Mg4SSeTe2 (P3m1, no. 156) was studied in HSE12, where its volume equals 28.6 Å³ per atom.
GeHgNa$_2$SSe$_2$Te (P1) was studied in GGA-PBEsol, where its volume equals 26.6 Å³ per atom.
InSn (P-1) was studied in HSE, where its volume equals 27.0 Å³ per atom.
Within MACE-MPA-0 (machine-learned potential), MgScPt (Cmcm) is found to have a volume of 18.8 Å³ per atom.
Within PET-MAD-S 1.6 (machine-learned potential), RbRhTe$_2$ (P$\bar{3}$m1) is found to have a volume of 29.5 Å³ per atom.
MnSe$_4$Zn$_3$ (P$\bar{4}$2m) was studied in r²SCAN, where its volume equals 23.4 Å³ per atom.
AgBiF4 (I41/amd) was studied in PET-MAD-S 1.6 (machine-learned potential), where its volume equals 15.1 Å³ per atom.
Nb$_3$Ta$_8$Zr (C2/m) was studied in GGA-PBEsol, where its volume equals 17.9 Å³ per atom.
Al$_3$InN$_2$P$_2$ (P3m1) was studied in PET-OMat-S (machine-learned potential), where its volume equals 16.3 Å³ per atom.
Within r2SCAN+rVV10, V5Fe (Cmmm) is found to have a volume of 12.4 Å³ per atom.
Within MACE-MPA-0 (machine-learned potential), GaInLi$_2$Mg$_2$O$_6$ (C2) is found to have a volume of 9.9 Å³ per atom.
PtCoZnGa (F-43m) was studied in AM05 (remark: not the ground state), where its volume equals 12.9 Å³ per atom.